Calculated properties

Compound & Case & Method & Remark & Harmonic O-H stretching frequency [cm^-1] & O-H bond length [Å] & Bader charge of H [e] \\
\hline
a-InGaZnO4:H_i & -1 charge state, Ga–OH–In hydroxyl, d(Ga–O) = 1.98 Å, d(In–O) = 2.14 Å, d(H···O) = 1.82 Å to the next O & r2SCAN & a learned potential made the glass; this method's wavenumbers just missed their lab check & 3276 & 0.988 & 0.62 \\
hydrogen interstitial (H_i) in a-In-Ga-Zn-O with In:Ga:Zn = 2:1:2 & charge state q = +1, hydroxyl with r(O–Zn) = 2.11 Å, r(O–In) = 2.28, 2.48 Å and r(H···O) = 1.82 Å to the next O & r2SCAN & a learned potential made the glass; this method's wavenumbers just missed their lab check & 3410 & 0.982 & 0.59 \\
interstitial H in non-crystalline Ga-Zn oxide of metal ratio Ga:Zn = 1:2 & charge +1, H bonded to an O whose neighbours are Zn at 2.00 Å, Zn at 2.11 Å, Ga at 2.32 Å, next O at 2.45 Å from the H & r2SCAN & a learned potential made the glass; this method's wavenumbers just missed their lab check & 3700 & 0.970 & 0.59 \\
interstitial H in non-crystalline In-Zn oxide of metal ratio In:Zn = 1:5 & charge +1, hydroxyl O bonded to Zn at 1.94 and 2.06 Å, next O at 1.72 Å from H & r2SCAN & a learned potential made the glass; this method's wavenumbers just missed their lab check & 3293 & 0.984 & 0.58 \\